| Formula | Space group | Theory | Result |
|---|---|---|---|
| Y2Pt3ZnSn4 | P-4m2 | r2SCAN | average volume of yttrium atoms by Bader partitioning 17.2 Å^3; average volume of platinum atoms by Bader partitioning 26.8 Å^3; average volume of zinc atoms by Bader partitioning 15.7 Å^3; average volume of tin atoms by Bader partitioning 21.2 Å^3 |
| VNiRuGa | I-4m2 | r2SCAN | elastic constant C11 280 GPa; elastic constant C12 206 GPa; elastic constant C13 190 GPa; elastic constant C33 323 GPa; elastic constant C44 93.9 GPa; elastic constant C66 161 GPa |
| CsK2TeCl | Cmcm | r²SCAN+rVV10 | K–Cl nearest-neighbor distance 2.98 Å; K–Te nearest-neighbor distance 3.43 Å; Cs–Cl nearest-neighbor distance 3.70 Å |
| Ni2HfGa | P63/mmc | r2SCAN | average volume of nickel atoms by Bader partitioning 14.4 Å^3; average volume of hafnium atoms by Bader partitioning 13.4 Å^3; average volume of gallium atoms by Bader partitioning 14.2 Å^3 |
| Sr3Rh4Sb4 | I-43m | r2SCAN | plasma frequency 2.00 eV; rms electron group velocity at EF 3.04 ×10⁵ m/s; λ × ρ0 41.0 ×10⁻¹⁶ Ω m²; transport spin polarization 95 % |
| Y3AsO6 | Cmc21 | r2SCAN | mass per unit volume 5.13 g cm⁻³ |
| La3UO6Cl3 | P63/m | r2SCAN | theoretical band gap 1.85 eV |
| C18H20CuN6O14 | P-1 | r²SCAN+rVV10 | VBM offset between the two spin channels 0.25 eV; fully spin-polarised energy range at the bottom of the conduction band 0.03 eV |
| C16H12O10 | P-1 | r²SCAN+rVV10 | ⟨q_Bader⟩(C) 0.48 e; ⟨q_Bader⟩(H) 0.39 e; ⟨q_Bader⟩(O) -1.24 e |
| Ni4Ir2In2C | P4/mmm | r2SCAN | elastic constant C11 311 GPa; elastic constant C12 131 GPa; elastic constant C13 189 GPa; elastic constant C33 227 GPa; elastic constant C44 106 GPa; elastic constant C66 61.7 GPa |
| PbBiBS4 | P21 | r²SCAN+rVV10 | theoretical lowest direct energy gap with spin–orbit effects 1.85 eV |
| K4SrU3O12 | Im-3m | r2SCAN | m*_DOS (electrons) 19 m_0; effective DOS Nc (T = 300 K) 2.1e+21 per cm³; energy difference between the first and second conduction bands 0.00 eV; hole mass 2.4 m_0; mh* (DOS) 7.8 m_0; Nv at room temperature 5.4e+20 per cm³ |